Computed values

Calculations on a neutral Sn atom on Ga's site in clean GaAs(001)-c(4×4)β surface (cell cross-section 1.28 nm² parallel to the surface) with rev-vdW-DF2//r2SCAN+rVV10 (remark: r2SCAN+rVV10 missed its lab check) yield a segregation energy from the ninth atomic layer to the third atomic layer (negative if favourable) of -0.56 eV, a segregation energy from the ninth atomic layer to the fifth atomic layer (negative if favourable) of -0.24 eV and a segregation energy from the ninth atomic layer to the seventh atomic layer (negative if favourable) of -0.08 eV. With RPBE//r2SCAN+rVV10, we obtain for a neutral S atom on P's site in H-covered InP(001)-2×2 (one H on each dimer, 1.39 nm² cell) (remark: r2SCAN+rVV10 missed its lab check) a segregation energy from the ninth atomic layer to the third atomic layer (negative if favourable) of -0.30 eV, a segregation energy from the ninth atomic layer to the fifth atomic layer (negative if favourable) of -0.12 eV and a segregation energy from the ninth atomic layer to the seventh atomic layer (negative if favourable) of -0.06 eV. Calculations on a neutral Al atom on Ga's site in clean GaAs(001)-c(4×4)β surface (cell cross-section 1.28 nm² parallel to the surface) with ωB97M-V//r2SCAN+rVV10 (remark: r2SCAN+rVV10 missed its lab check) yield a segregation energy from the ninth atomic layer to the third atomic layer (negative if favourable) of 0.01 eV, a segregation energy from the ninth atomic layer to the fifth atomic layer (negative if favourable) of -0.01 eV and a segregation energy from the ninth atomic layer to the seventh atomic layer (negative if favourable) of 0.00 eV. Calculations on a neutral Be atom on Ga's site in clean GaAs(001)-c(4×4)β surface (cell cross-section 1.28 nm² parallel to the surface) with HSE06-D3(BJ)//r2SCAN+rVV10 (remark: r2SCAN+rVV10 missed its lab check) yield a segregation energy from the ninth atomic layer to the third atomic layer (negative if favourable) of -0.34 eV.